Calculated properties

* KTlS (P21/m): an optimally tuned hybrid (PBE-based) tuned share of exact exchange at short range 26.6 %, spread of the Wannier function that it's tuned on 4.71 Å²
* CaMgCdAs2 (P3m1): an optimally tuned hybrid (PBE-based) tuned share of exact exchange at short range 29.2 %, spread of the Wannier function that it's tuned on 3.41 Å²